DFT results

The recoil ejection of N from the surface of bare TiN(111), ending in Ti (momentum imparted along the outward normal to N lying 1.14 Å below the uppermost atom and held to the surface by 6 N-Ti bonds, 0.93 nm² surface cell at 0 K) was studied in r2SCAN+rVV10 on r2SCAN geometries (remark: not checked against measurements; r2SCAN probably overstates the slab's magnetism), where its frozen-atom removal energy (to take neutral N far away with every atom frozen) equals 8.84 eV.